Compound  Symmetry  Theory  Remark  E_f [eV/atom]
ordered Cd₀.₆Hg₀.₄S₀.₈Te₀.₂  Imm2  r²SCAN  -  -0.53
Sc4CoSb  C2/c  r²SCAN+rVV10  -  -0.53
CrWMn₂Rh₁₂  I4/mmm  vdW-DF2  doubtful: it includes the strain energy of another functional's geometry  -0.08
CsZnInP₂  C2/m  PET-OMat-S (machine-learned potential)  -  -0.34
Au₃Ag₃In₂  P3m1  WC  doubtful: it includes the strain energy of another functional's geometry  0.04
KCuTe  P6̄m2  r²SCAN+SOC  doubtful: it includes the strain energy of another functional's geometry  -0.69
ordered AgTe₀.₅S₁.₅  Cc  MS1  doubtful: it includes the strain energy of another functional's geometry  0.00
CaZn₃In₄N₄  I4mm  r²SCAN  -  0.12
YInIr₂O₇  Imma  r²SCAN  -  -1.81
CdLaPd  P6̄2m  PET-OMAD-S (machine-learned potential)  -  -0.68
CsRb₂In₉  I4̄m2  LDA  doubtful: it includes the strain energy of another functional's geometry  -0.20
LiSO3F  C2/m  SevenNet-0 (machine-learned potential)  doubtful: it includes the strain energy of another functional's geometry  -1.80